An O atom (bonded to 1 In, 1 Ga and 1 Zn; 3.79 Å from the defect) at an O vacancy (charge 0; the missing O was bonded to 2 In and 1 Ga; nearest metals Ga at 1.7 Å, In at 1.9 Å, In at 2.7 Å, In at 3.5 Å and In at 3.6 Å) in amorphous form of InGaZnO4 was studied in LAK on r²SCAN geometries (remark: such values missed their lab check; a learned potential made the glass), where its ¹⁷O QCC (C_Q) equals 4.36 MHz.